First-principles data

Compound	Space group	Functional	Fermi-level density of states [per eV per atom]
Hf3Ti2In4	C2/m	r2SCAN meta-GGA	0.50